Calculated properties

Calculations on Cd2In2O5 (space group P-3m1) with RPBE+D3 yield a hole mass (harmonic mean over directions) of 1.688 m_e. Calculations on TaNbRu2 (space group P4/mmm) with revPBE yield a theoretical band gap of 0.00 eV.